Computed values

compound, case, theory, remark, result
sapphire (Al2O3), "C dopant on an O site adjacent to a N dopant on an O site, charge +1, spin 1, about C1 symmetry, nucleus: O with 4 Al at 1.84 to 2.00 Å, 2.74 Å from the atom with the most spin", r2SCAN on HSE06 geometries, the ground state is unsure; in a test radical the isotropic part was over 25% off the all-electron value, isotropic ¹⁷O hyperfine coupling a -9.99 MHz; axial ¹⁷O hyperfine coupling b (A∥ = a + 2b) -3.21 MHz
layered hexagonal (held flat) AlN with Lu on 33.3% of the cation sites, "clamped to the wurtzite phase's (0001) plane at +2% biaxial strain, one quasi-random Al32Lu16N48 cell", LDA, not checked against measurements, energy relative to the wurtzite film 166.9 meV per formula unit
polar orthorhombic Hf0.5Zr0.5O2 (space group 29) with cation-site Ba at 6.25% and compensating O vacancies on 3.12% of the O sublattice, "one Hf15Zr15Ba2O62 quasi-random supercell as a single-domain (001) film, equibiaxial strain of -2%, Voigt axes set with 1 on the long axis and 3 on the polarization vector counted from the fluorite structure", GGA-PBEsol, not checked against measurements; functionals disagree widely, "piezoelectric constant d33,f of a clamped film (along its normal) -3.04 pm/V"
gaseous MoF(OH)⁻, "sextet, anion of: fluoro(hydroxo)molybdenum", B2GP-PLYP-D3(BJ)//ωB97X-D3(BJ), a ground state's spin is unsure, electronic energy of the quartet relative to the sextet 0.01 eV
amorphous SiO2 with 4.1 OH/nm², "tetrakis(dimethylamido)hafnium adsorbed on a full inhibitor layer of trimethoxy(propyl)silane (bound by Si(nPr)(OMe)3 + H* → SiC5H13O2* + CH4O; 2.8 per nm²), 1.45 nm² supercell", transition-state theory on HSE06-D3(BJ)//r2SCAN+rVV10, not checked against measurements; one patch of a glass that a learned potential made; the slab has a lower form; with estimated vibrations, log10 of the rate constant of molecular desorption in s⁻¹ (150 °C) 11.7
a-In–Ga–Zn–O with cation ratio In:Ga:Zn = 4:1:1, "Zn atom (bonded to 4 O and 1 H; to 4 O without the defect; 2.11 Å from the defect) at interstitial H (charge -1; as H on metal; nearest metals In at 1.8 Å, Zn at 2.1 Å, In at 2.6 Å, Zn at 2.8 Å and In at 3.0 Å)", r²SCAN, such values missed their lab check; a learned potential made the glass; usually not the lowest form at this charge, quadrupole coupling C_Q of ⁶⁷Zn -30.6 MHz; field-gradient asymmetry η 0.59
bare Cu(111) versus β-Si3N4(0001) with 6.0 OH and 6.0 NH per nm², "initial uptake of tetrakis(ethylmethylamido)hafnium with no inhibitor, p_precursor = 10 Pa", transition-state theory on optB88-vdW//r2SCAN+rVV10 (no better than guessing on published processes), "r2SCAN+rVV10 missed its lab check on sticking probabilities; first steps on ideal surfaces, not a film's selectivity; the slab has a lower form; this approach missed its lab check on selectivity; uptake on Cu(111) may be too high; uptake on hydroxylated Si3N4 may be too high", log10 of the uptake rate on Cu(111) over that on hydroxylated Si3N4 (150 °C) 0.0; log10 of the uptake rate on Cu(111) over that on hydroxylated Si3N4 (250 °C) 0.0; log10 of the uptake rate on Cu(111) over that on hydroxylated Si3N4 (350 °C) -0.3
oxygen vacancy near the interface between amorphous Al2O3 and ZnO(11-20), "0.5 Å into the amorphous Al2O3 from interface 1, total charge +1, reaction: H in the O vacancy → the vacancy + H on a nearby anion", r²SCAN, one path at one site in one model; only H's modes are counted; not checked against measurements, zero-point correction to the forward barrier (with hydrogen) -0.070 eV; zero-point correction to the forward barrier (with deuterium) -0.049 eV; zero-point correction to the reverse barrier (with hydrogen) -0.174 eV; zero-point correction to the reverse barrier (with deuterium) -0.123 eV; zero-point correction to the reaction energy (with hydrogen) 0.104 eV; zero-point correction to the reaction energy (with deuterium) 0.074 eV